Task: estimate the vdW-DF result for Y₈RuIrSe₆ (yttrium ruthenium iridium selenide) in No. 71 (remark: doubtful: it includes the strain energy of another functional's geometry).
Answer: energy of mixing from Y4IrSe3 and Y4RuSe3 in the Cmmm structure 1.293 meV/atom